First-principles data

## Ga4AlBN6 [R3], +1% uniaxial strain along [0001]
PBEsol+D3(BJ) results
computed energy band gap: 2.62 eV

## silver thiogallate [P3m1]
r2SCAN+D3(BJ) results
computed energy band gap: 1.25 eV
lab value: AgGaS2 (I-42d): band gap = 2.67 eV